Calculated properties

crystal; space group; method; calculated energy band gap [eV]
In2TlCsTe4; I422, No. 97; HSEsol; 2.0